[ωB97M-V//ωB97X-D3(BJ)] the gas-phase dissociation CHBr⁻ → CH + Br⁻ (remark: not checked against measurements): energy change on dissociation at 0 K = 1.50 eV